| compound | symmetry | case | method | remark | result |
|---|---|---|---|---|---|
| CaS₂O₃·6H₂O | P-1, no. 2 | electron transport | r²SCAN+SOC | - | 600 K Seebeck coefficient when doped to 1e+18 carriers per cubic centimeter -603 μV K⁻¹; 600 K Seebeck coefficient when doped to 1e+19 carriers per cubic centimeter -406 μV K⁻¹; 600 K Seebeck coefficient when doped to 1e+20 carriers per cubic centimeter -221 μV K⁻¹; 600 K Seebeck coefficient when doped to 1e+21 carriers per cubic centimeter -80 μV K⁻¹ |
| BaBi2O5 | Cmcm | electrons | r²SCAN+SOC | The undoped crystal's own electrons and holes change the coefficient by 10 μV/K or more up to 10²⁰ per cm³ at 300 K, up to 10²⁰ at 600 K and up to 10²¹ at 900 K, and the second set's often at heavier doping and lower temperature too. Those values hang on the overlap, and on giving electrons and holes the same relaxation time. r2SCAN can close a real gap. HSE06 gives these bands no gap | 600 K Seebeck coefficient when doped to 1e+18 carriers per cubic centimeter -13 μV K⁻¹; 600 K Seebeck coefficient when doped to 1e+19 carriers per cubic centimeter -17 μV K⁻¹; 600 K Seebeck coefficient when doped to 1e+20 carriers per cubic centimeter -50 μV K⁻¹; 600 K Seebeck coefficient when doped to 1e+21 carriers per cubic centimeter -47 μV K⁻¹ |
| CuAgGeSe₃ | Cc, no. 9 | electron transport | HSE06+SOC | - | 600 K Seebeck coefficient when doped to 1e+18 carriers per cubic centimeter -269 μV K⁻¹; 600 K Seebeck coefficient when doped to 1e+19 carriers per cubic centimeter -126 μV K⁻¹; 600 K Seebeck coefficient when doped to 1e+20 carriers per cubic centimeter -75 μV K⁻¹ |
| SrSnF4 | P4/nmm | electrons | HSE06+SOC | - | 600 K Seebeck coefficient when doped to 1e+18 carriers per cubic centimeter -634 μV K⁻¹; 600 K Seebeck coefficient when doped to 1e+19 carriers per cubic centimeter -435 μV K⁻¹; 600 K Seebeck coefficient when doped to 1e+20 carriers per cubic centimeter -237 μV K⁻¹; 600 K Seebeck coefficient when doped to 1e+21 carriers per cubic centimeter -59 μV K⁻¹ |
| Ta₄Ca₃O₁₂F₂ | R-3m, no. 166 | electron transport | r²SCAN+SOC | - | 600 K Seebeck coefficient when doped to 1e+18 carriers per cubic centimeter -686 μV K⁻¹; 600 K Seebeck coefficient when doped to 1e+19 carriers per cubic centimeter -489 μV K⁻¹; 600 K Seebeck coefficient when doped to 1e+20 carriers per cubic centimeter -297 μV K⁻¹; 600 K Seebeck coefficient when doped to 1e+21 carriers per cubic centimeter -125 μV K⁻¹ |
| Y4C3 | I-43d | electrons | HSE06+SOC | - | 600 K Seebeck coefficient when doped to 1e+18 carriers per cubic centimeter -552 μV K⁻¹; 600 K Seebeck coefficient when doped to 1e+19 carriers per cubic centimeter -356 μV K⁻¹; 600 K Seebeck coefficient when doped to 1e+20 carriers per cubic centimeter -175 μV K⁻¹; 600 K Seebeck coefficient when doped to 1e+21 carriers per cubic centimeter -64 μV K⁻¹ |
| SnCdCuAgSe₄ | I-4, no. 82 | electron transport | HSE06+SOC | - | 600 K Seebeck coefficient when doped to 1e+18 carriers per cubic centimeter -280 μV K⁻¹; 600 K Seebeck coefficient when doped to 1e+19 carriers per cubic centimeter -120 μV K⁻¹; 600 K Seebeck coefficient when doped to 1e+20 carriers per cubic centimeter -58 μV K⁻¹ |
| delafossite CuYO₂ | R-3m, no. 166 | valence-band holes | HSE06+SOC | - | 600 K Seebeck coefficient when doped to 1e+18 carriers per cubic centimeter 829 μV K⁻¹; 600 K Seebeck coefficient when doped to 1e+19 carriers per cubic centimeter 631 μV K⁻¹; 600 K Seebeck coefficient when doped to 1e+20 carriers per cubic centimeter 433 μV K⁻¹; 600 K Seebeck coefficient when doped to 1e+21 carriers per cubic centimeter 237 μV K⁻¹ |